Si4H8N2S2 [C2/c] was studied in r2SCAN+rVV10, where its mh* (harmonic average over directions) equals 4.151 m0, its G_VRH equals 5.67 GPa, its Young's modulus (Voigt–Reuss–Hill average) equals 14.33 GPa and its polycrystalline Poisson's ratio ν (Hill average) equals 0.264.
Sc4In3N7 [I4/mmm] (under biaxial strain of +0.5% in the (001) plane) was studied in r2SCAN meta-GGA, where its mh* (harmonic average over directions) equals 0.513 m0, its energy relative to the unstrained structure equals 0.500 meV per atom and its avg. in-plane stress (+ = tension) equals 1.776 GPa.
Within HLE16, Ba2Pd2SeS3 [Ima2] (remark: doubtful) is found to have a mh* (harmonic average over directions) of 2.113 m0.
Within r2SCAN+D3(BJ), C5H3IN2O2 [P1] (P = 4 GPa) is found to have a mh* (harmonic average over directions) of 1.029 m0 and a median energy of optical transitions of 5.226 eV.
MgZn5Se6 [P-62m] was studied in GLLB-SC, where its mh* (harmonic average over directions) equals 0.258 m0.
SrSn3Ti4O12 [Amm2] (P = 8 GPa) was studied in r2SCAN meta-GGA, where its mh* (harmonic average over directions) equals 0.598 m0.
Within HSE06 hybrid DFT, ordered MgSe0.5S0.5 [P-4m2] (ε_[100] = -2%, uniaxial) (remark: doubtful) is found to have a mh* (harmonic average over directions) of 0.617 m0.
Within rev-vdW-DF2, Mg2Al2Se5 [P-3m1] ([1-100]–[0001] shear strain: +1.5%) is found to have a mh* (harmonic average over directions) of 0.601 m0, an energy relative to the unstrained structure of 0.208 meV per atom and a σ_shear of 0.187 GPa.